First-principles data

Task: estimate the r2SCAN+D3(BJ) result for monoclinic C6Br6 [P21/c, #14].
Answer: atomic volume 21.0 Å3/atom

Q: What does PET-OMat-S (machine-learned potential) give for monoclinic YLuFe2CGe2 [Cm, #8]?
A: The softest optical mode frequency at q = 0 (negative if unstable) is 92.39 cm-1.

Q: What does EAM (force field) give for orthorhombic TaW3 [Immm, #71] (+1.5% (100) biaxial strain)?
A: The strain energy is 10.23 meV per atom and the mean biaxial stress (tension positive) is 6.620 GPa.

Task: estimate the r²SCAN result for monoclinic HfZrV4 [Cm, #8].
Answer: atomic volume 16.4 Å3/atom

Q: What does r²SCAN give for monoclinic Sc2O3 [C2/m, #12] (strained +1.2% in shear between [001] and [010])?
A: The hole effective mass (harmonic mean over directions) is 2.475 m_e, the strain energy is 0.383 meV per atom and the shear stress is 0.839 GPa.

Q: What does r2SCAN+D3(BJ) give for monoclinic SnGeSSe3 [P21/m, #11] (+4.5% (100) biaxial strain)?
A: The atomic volume is 24.9 Å3/atom.

Q: What does GGA-PBEsol give for monoclinic Pt2Ni3B2 [C2/m, #12] (under an applied pressure of 1.5 GPa)?
A: The N(E) within ~0.2 eV of E_F is 0.489 states/eV per atom.

Q: What does r²SCAN give for trigonal W3CrMn8 [P3m1, #156]?
A: The ρ is 12.16 g/cm^3, the mean nearest-neighbour (NN) spacing is 2.413 Å, the a-axis length is 4.643 Å, the unit-cell edge length c is 7.628 Å and the avg. NN distance at the Cr site (16 neighbors) is 2.741 Å.

Q: What does GGA-PBEsol give for monoclinic Sn7Ge5Si2 [Cm, #8]?
A: The N(E) within ~0.4 eV of E_F is 0.084 states/eV per atom.

Task: estimate the PBEsol+DMFT result for tetragonal CrCu5 [P4/mmm, #123] (remark: not the ground state).
Answer: theoretical band gap E_g 0.00 eV

Q: What does r²SCAN give for wurtzite GaP [P63mc, #186]?
A: The hole effective mass (harmonic mean over directions) is 0.283 m_e.
Measurements on GaP (F-43m) find a hole mass of 0.5 m_e (mean value).

Task: estimate the BEEF-vdW result for monoclinic Ba3Zn2Pb2Si2 [Cm, #8].
Answer: atomic volume 31.6 Å3/atom

Task: estimate the GGA-PBEsol result for rhombohedral La2NiAlO6 [R-3, #148] (AFM, alternating (10-10) planes).
Answer: theoretical band gap E_g 0.29 eV

Q: What does r²SCAN give for tetragonal Ta3MoCo2Cu2 [P4mm, #99]?
A: The elastic stiffness coefficient c44 is 84.87 GPa and the largest atomic spin magnetic moment is 1.257 Bohr magnetons.

Q: What does HSE give for Gd2MoO2 [I4/mmm] (-1% uniaxial strain along [001])?
A: The largest atomic spin magnetic moment is 6.864 Bohr magnetons.

Task: estimate the GGA-PBEsol result for orthorhombic La3LuNi4Sn2 [Amm2, #38].
Answer: ΔE_f -0.55 eV atom⁻¹